Simulation summary

Within r2SCAN+rVV10, ThNI (space group P4/nmm) is found to have a calculated band gap of 3.0 eV.
Within HSEsol+SOC, CsZn2 (space group Imma) is found to have a calculated band gap of 0.0 eV.
Within HSE03+SOC, TiV$_{6}$Ga (space group Amm2) is found to have a calculated band gap of 0.0 eV.
Within LDA, TaTi$_{2}$MoP$_{4}$ (space group Pmm2) is found to have a calculated band gap of 0.0 eV.
Within HISS, Ba$_{4}$O$_{3}$F (space group Pm$\bar{3}$m) is found to have a calculated band gap of 0.0 eV.
Within LDA, Ni3AgN (space group Pm-3m) is found to have a calculated band gap of 0.0 eV.
AuIn$_{3}$As$_{2}$Te$_{2}$ (space group P$\bar{4}$m2) was studied in HSE06, where its calculated band gap equals 0.2 eV.
Within B3PW91, CS2 (space group R-3c) (at 4 GPa) is found to have a calculated band gap of 3.3 eV.
ZrSnS2Se2 (space group Cm) was studied in HISS, where its calculated band gap equals 0.8 eV.
Ba2LuVO6 (space group Fm-3m) (on the lattice of Ba2ScVO6) was studied in HSE06, where its calculated band gap equals 3.0 eV.
La$_{2}$AgC (space group R$\bar{3}$m) (in the unit cell of Y$_{2}$AgC) was studied in WC, where its calculated band gap equals 0.0 eV.
Within r²SCAN, WIr$_{2}$Ni (space group I4/mmm) is found to have a calculated band gap of 0.0 eV.
CaMg$_{2}$As$_{2}$ (space group P$\bar{3}$m1) was studied in M11, where its calculated band gap equals 6.1 eV.
TiNb$_{2}$Ru$_{3}$ (space group P4/mmm) was studied in HSE12s, where its calculated band gap equals 0.0 eV.
Nb$_{3}$Mo$_{3}$Al$_{2}$ (space group Pmm2) was studied in LDA, where its calculated band gap equals 0.0 eV.
NaCa$_{2}$InCl$_{6}$ (space group R3) was studied in HLE17, where its calculated band gap equals 4.7 eV.